Computed values

DFT-HSE06 run on CuHgSbSe2S [Cmc21] finished: theoretical Eg^dir = 1.26 eV
r2SCAN+rVV10 run on Cs2LaIO6 [#225] finished: theoretical bandgap energy = 2.9 eV
PBEsol against the same structure run on rocksalt indium nitride [#225], compare: structure finished: PBEsol energy relative to the lower-energy structure in its trial report = 166 meV atom⁻¹
DFT-r2SCAN run on LiCuMgF6 [#163] finished: maximum local magnetic moment = 1.25 Bohr magnetons, spontaneous magnetization = 0.00 T, E(lowest non-FM order) − E(FM) = -6.2 meV per magnetic atom